DFT results

Compound; System; experimental value; Method; Remark; Spin moment of Tb [μB]
alpha-Tb; -; ordered moment 9.5 μB (hcp, for Tb, neutron diffraction); AM05; 4f moments left out; 0.00
fluorite TbO₂; 4f in valence; ordered moment 6.25 μB (for Tb); HSEsol; -; 6.61